Computed values

According to GGA-PBEsol, Cd substituting for Ag (next to 6 Ag and 6 Co) in Co5Ag3 (space group P1) (1 in 12) has a substitution energy of -0.20 eV. According to MACE-MPA-0 (machine-learned potential), Ge3Si2C (space group I-4m2) has a min. optical phonon freq. at Γ (imag. as negative) of 96.54 1/cm.